Relaxed structures from a DFT study of S on P's site at the In core of the perfect 60° dislocation in InP (F-43m)

They can include metastable forms and reference structures, such as a clean host or a free molecule. Learned potentials proposed many of the starting structures, and made any amorphous part.

The defect in the dipole's cell (In288P287S, charge +1), relaxed in r2SCAN:
576
Lattice="19.6787 -20.5315 -0.9592 23.5939 20.5315 0.4259 0 0 16.707" pbc="T T T"
P 23.935 -3.848 -0.06
In 19.053 -2.974 -0.066
In 26.344 -2.992 -0.053
P 16.712 -3.88 0.04
P 21.714 -7.257 0.125
P 29.09 -7.192 0.139
In 24.119 -6.41 0.093
P 31.574 -3.57 0.097
P 21.511 -17.535 0.211
In 23.973 -16.659 0.204
P 24.137 -14.092 0.224
In 26.584 -13.26 0.229
P 26.643 -10.672 0.193
In 21.781 -9.817 0.201
In 29.078 -9.808 0.217
In 16.912 -6.415 0.208
In 31.516 -6.234 0.194
P 11.418 -0.628 0.236
In 16.802 -16.677 0.266
P 16.947 -14.126 0.338
In 19.348 -13.239 0.262
P 19.38 -10.685 0.262
In 14.631 -9.839 0.4
P 14.554 -7.314 0.409
In 34.194 -2.897 0.407
P 12.248 -10.702 0.537
In 12.061 -3.08 0.455
In 9.827 -6.61 0.643
P 42.137 -0.469 0.586
In 37.478 0.427 0.61
P 34.993 -0.389 0.691
P 7.412 -7.327 0.768
P 9.802 -4.124 0.802
P 37.974 2.954 0.768
In 5.353 -2.933 0.933
In 35.873 7.322 0.905
P 31.089 3.15 1.048
In 33.397 4.108 1.046
P 33.451 6.591 0.992
P 6.035 -0.448 1.142
In 1.319 0.464 1.107
In 31.015 10.692 1.109
In 8.569 0.386 1.164
P 9.211 2.899 1.194
In 28.65 7.367 1.188
P 28.618 9.886 1.212
In 11.794 3.605 1.278
P 11.773 6.253 1.256
P 26.309 6.425 1.306
In 14.187 7.206 1.32
P 14.207 9.824 1.258
P 21.485 9.812 1.342
In 16.642 10.669 1.325
In 23.881 10.693 1.309
P 23.949 13.249 1.347
P 16.724 13.257 1.328
In 26.343 14.152 1.299
P 16.857 2.955 1.443
In 26.441 3.882 1.36
P 19.115 6.389 1.382
In 21.517 7.25 1.37
In 19.171 14.088 1.368
P 19.399 16.653 1.437
P 26.541 16.7 1.396
In 21.86 17.542 1.439
P 14.922 -0.556 1.467
P 24.106 2.958 1.468
In 19.262 3.824 1.472
In 17.262 0.404 1.632
P 22.162 -0.465 1.722
P 29.316 -0.427 1.719
In 24.523 0.426 1.711
P 20.283 -3.85 2.043
In 22.664 -2.991 2.003
P 27.678 -3.808 2.072
In 15.502 -3.003 2.11
In 30.116 -2.907 2.125
In 31.412 0.838 2.059
P 25.374 -7.247 2.193
In 20.491 -6.4 2.207
In 27.796 -6.388 2.211
P 17.922 -17.571 2.345
In 20.35 -16.659 2.301
P 20.521 -14.102 2.345
In 22.941 -13.233 2.312
P 22.991 -10.668 2.29
P 30.277 -10.726 2.318
In 25.414 -9.822 2.274
P 18.112 -7.274 2.296
P 32.729 -7.163 2.306
In 15.818 -13.225 2.441
In 18.196 -9.818 2.355
In 35.198 -6.388 2.45
P 15.811 -10.691 2.476
In 13.365 -6.474 2.512
P 13.222 -3.956 2.521
P 35.385 -3.799 2.502
In 11.054 -9.9 2.644
In 37.908 -2.996 2.568
P 11.017 -7.397 2.713
P 38.558 -0.485 2.697
In 41.016 0.429 2.678
In 34.041 0.674 2.84
In 6.285 -6.439 2.876
In 8.772 -3.172 2.919
In 36.965 3.938 2.885
P 6.37 -3.906 3.002
P 34.578 3.151 3.02
P 37.021 6.457 2.971
In 32.257 7.382 3.116
P 2.442 -0.43 3.192
In 4.914 0.462 3.226
In 29.916 4.042 3.169
P 29.873 6.549 3.247
P 32.223 9.889 3.178
P 9.521 -0.731 3.283
P 5.475 2.992 3.25
In 7.987 3.795 3.278
P 8.103 6.381 3.282
In 10.568 7.183 3.331
In 13.003 10.74 3.331
In 27.442 10.731 3.315
In 13.558 0.258 3.43
P 13.137 2.84 3.389
P 27.649 3.007 3.447
P 15.451 6.369 3.425
In 25.11 7.283 3.4
P 17.86 9.81 3.419
P 25.067 9.831 3.391
In 20.28 10.664 3.432
P 27.48 13.266 3.376
In 22.778 14.111 3.444
In 15.553 3.781 3.5
In 22.893 3.841 3.546
P 22.735 6.395 3.461
In 17.872 7.233 3.461
P 20.361 13.231 3.454
P 23.006 16.668 3.521
In 25.428 17.588 3.496
P 20.516 2.966 3.579
P 18.543 -0.458 3.763
P 25.756 -0.476 3.835
In 20.914 0.423 3.776
In 28.068 0.494 3.77
P 23.933 -3.85 4.117
In 19.053 -2.974 4.111
In 26.342 -2.995 4.124
P 16.712 -3.879 4.217
P 21.713 -7.257 4.302
P 29.089 -7.194 4.316
In 24.118 -6.411 4.27
P 31.572 -3.574 4.273
P 21.508 -17.534 4.385
In 16.814 -16.677 4.45
In 23.97 -16.659 4.379
P 24.136 -14.092 4.4
In 26.583 -13.26 4.405
In 19.351 -13.238 4.441
P 19.382 -10.684 4.438
P 26.642 -10.673 4.369
In 21.782 -9.816 4.378
In 29.077 -9.81 4.394
In 16.911 -6.415 4.385
In 31.514 -6.234 4.371
P 11.418 -0.629 4.412
P 16.954 -14.125 4.516
In 14.629 -9.841 4.576
P 14.554 -7.315 4.586
In 12.061 -3.081 4.632
In 34.192 -2.901 4.589
P 12.249 -10.706 4.714
In 9.827 -6.611 4.82
P 42.133 -0.467 4.761
In 37.471 0.434 4.796
P 7.413 -7.332 4.944
P 34.999 -0.421 4.878
P 38.006 2.954 4.95
P 9.802 -4.125 4.979
In 5.354 -2.934 5.11
In 33.449 4.068 5.134
In 35.863 7.314 5.074
P 31.098 3.173 5.24
P 33.448 6.571 5.181
P 6.035 -0.449 5.319
In 8.568 0.386 5.341
In 1.315 0.465 5.283
In 31.018 10.686 5.287
P 9.21 2.899 5.371
P 11.772 6.253 5.432
In 28.662 7.351 5.353
P 14.207 9.824 5.434
P 28.622 9.873 5.385
In 11.794 3.605 5.455
In 26.449 3.878 5.534
P 26.315 6.421 5.48
In 14.186 7.206 5.497
In 21.518 7.25 5.548
P 21.485 9.812 5.52
In 16.641 10.672 5.5
In 23.882 10.692 5.486
P 23.949 13.249 5.524
P 16.721 13.26 5.501
In 19.169 14.091 5.544
In 26.343 14.152 5.478
P 14.922 -0.555 5.644
P 16.857 2.955 5.62
P 24.111 2.958 5.645
In 19.263 3.824 5.649
P 19.115 6.39 5.559
P 19.396 16.656 5.612
P 26.54 16.7 5.573
In 21.857 17.544 5.616
In 17.263 0.404 5.808
P 22.16 -0.465 5.9
P 29.319 -0.426 5.891
In 24.521 0.425 5.888
P 20.283 -3.85 6.22
P 27.678 -3.809 6.248
In 22.663 -2.991 6.18
In 31.418 0.849 6.205
In 15.502 -3.003 6.287
In 30.115 -2.905 6.299
P 25.374 -7.247 6.37
In 20.491 -6.4 6.384
In 27.796 -6.388 6.387
P 17.936 -17.572 6.527
In 20.357 -16.659 6.482
P 20.525 -14.102 6.523
In 22.944 -13.233 6.49
P 22.993 -10.668 6.467
P 30.276 -10.728 6.495
In 18.195 -9.819 6.531
In 25.414 -9.822 6.451
P 18.112 -7.274 6.473
P 32.728 -7.166 6.482
In 15.813 -13.228 6.614
In 35.198 -6.394 6.63
P 15.812 -10.693 6.651
In 13.365 -6.474 6.688
P 13.222 -3.956 6.698
P 35.386 -3.813 6.682
In 37.904 -2.996 6.746
In 11.053 -9.901 6.818
P 11.017 -7.397 6.89
P 38.561 -0.488 6.876
In 41.015 0.431 6.857
In 34.044 0.678 7.007
In 36.956 3.926 7.049
In 6.286 -6.443 7.052
In 8.772 -3.173 7.096
P 37.019 6.449 7.141
P 6.371 -3.909 7.179
P 34.564 3.158 7.193
In 29.918 4.045 7.343
In 32.262 7.376 7.288
P 2.44 -0.428 7.368
In 4.912 0.463 7.402
P 5.472 2.993 7.427
P 29.875 6.552 7.427
P 32.224 9.885 7.358
P 9.521 -0.732 7.46
In 7.986 3.795 7.454
P 8.102 6.381 7.459
In 10.568 7.182 7.508
In 13.002 10.738 7.508
In 27.446 10.725 7.486
In 13.558 0.258 7.607
P 13.137 2.84 7.566
P 27.651 3.007 7.627
P 15.45 6.369 7.602
P 22.738 6.395 7.638
In 17.872 7.234 7.637
In 25.115 7.28 7.574
P 17.859 9.812 7.595
P 25.07 9.829 7.567
In 20.279 10.666 7.608
P 20.36 13.232 7.629
P 27.481 13.261 7.551
In 22.777 14.112 7.62
In 15.553 3.781 7.676
In 22.898 3.84 7.722
P 23.004 16.669 7.697
In 25.427 17.59 7.672
P 20.519 2.967 7.756
P 18.543 -0.457 7.94
In 28.071 0.494 7.938
P 25.757 -0.476 8.01
In 20.914 0.424 7.953
P 23.933 -3.85 8.294
In 19.053 -2.974 8.288
In 26.342 -2.995 8.3
In 24.118 -6.411 8.446
P 16.713 -3.879 8.394
P 31.572 -3.574 8.448
P 26.642 -10.673 8.546
P 21.713 -7.257 8.478
P 29.089 -7.194 8.492
In 31.514 -6.234 8.547
P 21.51 -17.534 8.567
In 16.814 -16.677 8.623
In 23.972 -16.659 8.559
P 24.136 -14.092 8.578
In 26.584 -13.26 8.583
In 19.352 -13.238 8.616
P 19.382 -10.684 8.615
In 21.782 -9.816 8.554
In 29.077 -9.81 8.571
In 16.911 -6.415 8.561
P 11.418 -0.629 8.589
P 16.955 -14.125 8.69
In 14.63 -9.84 8.75
P 14.554 -7.314 8.763
In 12.062 -3.081 8.808
In 34.194 -2.903 8.762
P 12.249 -10.706 8.889
P 42.134 -0.467 8.939
In 9.827 -6.61 8.995
P 34.999 -0.423 9.049
In 37.47 0.434 8.97
P 7.414 -7.334 9.123
P 38.006 2.954 9.121
P 9.802 -4.125 9.155
In 35.864 7.314 9.238
In 5.353 -2.933 9.285
In 33.454 4.067 9.301
P 31.099 3.184 9.424
P 33.45 6.57 9.361
P 6.034 -0.448 9.495
In 8.568 0.386 9.517
In 1.316 0.466 9.46
P 9.21 2.899 9.547
In 28.663 7.354 9.528
In 31.02 10.684 9.463
In 11.793 3.605 9.631
P 11.772 6.252 9.609
P 14.206 9.824 9.611
P 28.623 9.876 9.563
In 26.451 3.878 9.71
P 19.115 6.39 9.735
P 26.317 6.422 9.659
In 14.186 7.206 9.674
In 21.518 7.25 9.722
P 21.485 9.812 9.695
In 16.642 10.67 9.679
In 23.882 10.692 9.66
P 23.949 13.248 9.699
P 16.722 13.257 9.682
In 19.169 14.09 9.721
In 26.343 14.151 9.651
P 26.54 16.7 9.748
P 14.922 -0.555 9.821
P 16.857 2.955 9.796
P 24.113 2.958 9.823
In 19.263 3.824 9.825
P 19.396 16.655 9.789
In 21.857 17.544 9.793
In 17.263 0.404 9.985
P 22.163 -0.464 10.077
P 29.317 -0.429 10.064
In 24.524 0.425 10.064
P 20.283 -3.85 10.397
P 27.678 -3.809 10.424
In 22.664 -2.991 10.356
In 31.413 0.851 10.356
P 25.374 -7.247 10.546
In 15.502 -3.003 10.463
In 30.116 -2.906 10.472
P 22.992 -10.668 10.644
In 25.414 -9.822 10.628
P 18.113 -7.274 10.65
In 20.491 -6.4 10.561
In 27.796 -6.388 10.563
P 17.927 -17.571 10.708
In 20.353 -16.659 10.661
P 20.522 -14.102 10.7
In 22.942 -13.233 10.667
P 30.276 -10.727 10.672
In 18.196 -9.818 10.707
P 32.728 -7.165 10.659
In 15.819 -13.226 10.786
P 15.812 -10.692 10.827
In 35.198 -6.394 10.808
In 13.365 -6.474 10.864
P 13.222 -3.956 10.875
P 35.386 -3.809 10.861
In 37.906 -2.998 10.923
In 11.054 -9.898 10.99
In 41.017 0.43 11.034
P 11.017 -7.395 11.066
P 38.561 -0.487 11.052
In 6.285 -6.439 11.226
In 34.03 0.658 11.172
In 36.963 3.934 11.212
In 8.772 -3.172 11.272
P 37.022 6.454 11.31
P 6.371 -3.906 11.354
P 34.578 3.139 11.365
P 2.442 -0.429 11.545
In 29.914 4.056 11.514
In 32.265 7.376 11.463
P 32.226 9.884 11.538
P 9.521 -0.731 11.636
In 4.914 0.462 11.579
P 5.475 2.992 11.604
In 7.987 3.795 11.631
P 8.103 6.381 11.636
P 29.875 6.56 11.608
P 13.137 2.84 11.742
In 10.568 7.182 11.685
In 25.111 7.282 11.748
P 25.068 9.831 11.742
In 13.002 10.739 11.685
In 27.443 10.73 11.661
P 27.48 13.265 11.727
In 13.558 0.258 11.784
P 27.655 3.009 11.81
P 15.451 6.369 11.778
P 22.736 6.395 11.813
In 17.872 7.233 11.814
P 17.86 9.81 11.772
In 20.28 10.664 11.784
P 20.361 13.231 11.806
In 22.778 14.111 11.796
In 25.428 17.589 11.848
P 20.517 2.967 11.932
In 15.553 3.781 11.853
In 22.895 3.841 11.897
P 23.005 16.668 11.873
P 18.544 -0.457 12.117
In 20.915 0.424 12.129
In 28.073 0.495 12.113
P 25.761 -0.475 12.189
P 23.934 -3.85 12.471
In 19.054 -2.973 12.465
In 26.343 -2.995 12.476
In 24.119 -6.411 12.623
P 16.713 -3.879 12.571
P 31.572 -3.573 12.625
P 21.511 -17.535 12.742
In 23.973 -16.659 12.735
P 26.642 -10.672 12.723
In 21.781 -9.817 12.731
In 29.077 -9.809 12.748
P 21.713 -7.257 12.655
P 29.089 -7.193 12.669
In 16.912 -6.415 12.738
In 31.515 -6.235 12.724
In 16.807 -16.677 12.805
P 24.137 -14.092 12.755
In 26.584 -13.26 12.76
In 19.349 -13.239 12.794
P 19.38 -10.685 12.792
P 11.418 -0.628 12.766
P 16.949 -14.125 12.868
In 14.633 -9.837 12.926
P 14.555 -7.312 12.94
In 34.192 -2.909 12.943
In 12.062 -3.08 12.985
P 12.25 -10.697 13.065
P 42.137 -0.469 13.114
In 37.478 0.424 13.15
In 9.827 -6.61 13.173
P 35.003 -0.414 13.223
P 7.412 -7.327 13.298
P 9.802 -4.124 13.332
P 37.983 2.952 13.298
In 33.435 4.095 13.406
In 35.877 7.329 13.402
In 5.353 -2.933 13.462
In 1.318 0.464 13.637
P 31.096 3.229 13.623
P 33.464 6.58 13.55
In 31.015 10.693 13.636
P 6.035 -0.448 13.672
In 8.569 0.386 13.694
P 9.211 2.899 13.724
In 28.652 7.363 13.702
P 28.619 9.882 13.738
In 11.794 3.605 13.808
P 11.772 6.252 13.786
P 26.311 6.424 13.834
P 14.207 9.824 13.788
In 23.881 10.693 13.837
In 26.343 14.152 13.828
In 26.443 3.882 13.886
P 19.115 6.389 13.912
In 14.187 7.206 13.851
In 21.517 7.25 13.899
P 21.485 9.812 13.872
In 16.642 10.669 13.855
P 23.949 13.249 13.876
P 16.723 13.256 13.858
In 19.171 14.088 13.897
P 26.541 16.7 13.925
P 14.922 -0.555 13.997
P 16.857 2.955 13.973
P 24.108 2.958 13.998
In 19.262 3.824 14.002
P 19.399 16.652 13.965
In 21.859 17.542 13.969
P 29.324 -0.422 14.248
In 17.263 0.404 14.162
In 24.524 0.425 14.242
P 22.163 -0.465 14.253
In 22.664 -2.991 14.534
In 31.387 0.9 14.518
P 20.283 -3.851 14.573
P 27.682 -3.803 14.602
In 15.502 -3.003 14.64
P 25.376 -7.244 14.723
In 20.49 -6.401 14.738
In 27.798 -6.384 14.74
In 30.123 -2.906 14.654
In 20.355 -16.659 14.836
In 22.943 -13.232 14.843
P 22.992 -10.667 14.821
P 30.276 -10.727 14.849
In 25.415 -9.82 14.804
P 18.111 -7.276 14.826
P 32.728 -7.165 14.836
P 17.929 -17.572 14.882
P 20.523 -14.102 14.876
In 18.193 -9.821 14.884
In 15.814 -13.231 14.967
P 15.806 -10.696 15.005
In 13.365 -6.473 15.042
In 35.199 -6.396 14.984
P 35.388 -3.81 15.037
P 13.222 -3.955 15.052
In 37.91 -3.004 15.099
In 11.054 -9.898 15.171
P 11.017 -7.395 15.243
P 38.568 -0.494 15.228
In 41.024 0.428 15.21
In 33.979 0.602 15.343
In 6.284 -6.438 15.405
In 8.772 -3.172 15.449
In 37.008 3.956 15.397
P 6.37 -3.906 15.532
S 34.541 3.175 15.547
P 36.999 6.464 15.492
In 32.246 7.393 15.636
P 2.442 -0.43 15.722
In 29.893 4.084 15.717
P 32.223 9.897 15.71
P 9.521 -0.731 15.813
In 4.915 0.462 15.756
P 5.475 2.992 15.781
In 7.988 3.796 15.808
P 8.103 6.381 15.812
P 29.86 6.581 15.787
In 27.442 10.731 15.84
P 13.137 2.84 15.919
In 10.568 7.182 15.862
In 25.11 7.284 15.927
P 17.86 9.81 15.949
P 25.067 9.832 15.92
In 13.003 10.738 15.861
P 27.48 13.266 15.904
In 13.558 0.258 15.961
P 27.644 3.013 15.983
In 15.553 3.781 16.03
P 15.451 6.369 15.955
P 22.735 6.395 15.991
In 17.872 7.232 15.991
In 20.28 10.664 15.962
P 20.362 13.23 15.983
In 22.778 14.11 15.973
In 25.429 17.588 16.025
P 20.516 2.966 16.109
In 22.893 3.841 16.074
P 23.006 16.667 16.05
P 18.543 -0.458 16.293
In 20.914 0.423 16.306
In 28.075 0.501 16.301
P 25.763 -0.472 16.365
